[r²SCAN] a-InSnO_x (In:Sn = 9:1) (remark: a learned potential made the glass; not checked against measurements): share of linked metal-oxygen polyhedra that share a corner = 67 %, share of linked metal-oxygen polyhedra that share an edge = 31 %, share of linked metal-oxygen polyhedra that share a face = 2 %